{"compound": "noncrystalline SiO2 with a mixed termination of Me3SiO (2.1 per nm²) and OH (2.1 per nm²)", "system": "etch step (*O)3Si(OH) + H2O(g) → (*O)2Si(OH)2 + *OH (H2O breaking the Si-O back bond), scission of the 1.65 Å bond at the Si with starting Si-O bonds of 1.60, 1.61, 1.62 and 1.65 Å, in-plane cell area 1.45 nm²", "method": "r2SCAN+rVV10", "remark": "one patch of a glass that a learned potential made; one site of one small amorphous model", "zero-point correction to the activation barrier (from the adsorbed state) [eV]": -0.05, "zero-point correction to the transition-state energy (relative to the separated reactants) [eV]": 0.04, "zero-point correction to the adsorption energy before reaction [eV]": 0.09, "zero-point correction to the reaction energy (from the separated reactants to the product) [eV]": 0.09}
{"compound": "Si(100)-(2×1) passivated with one Cl per dimer atom (two per dimer)", "system": "etch step (*Ge)2(*GeCl)SiCl + HCl(g) → (*Ge)2SiCl2 + *GeHCl (HCl breaking the Si-Ge dimer bond; Ge in place of three of the site's Si neighbours), 1.18 nm² supercell", "method": "r2SCAN+rVV10", "zero-point correction to the activation barrier (from the adsorbed state) [eV]": -0.06, "zero-point correction to the transition-state energy (relative to the separated reactants) [eV]": -0.03, "zero-point correction to the adsorption energy before reaction [eV]": 0.03, "zero-point correction to the reaction energy (from the separated reactants to the product) [eV]": 0.06}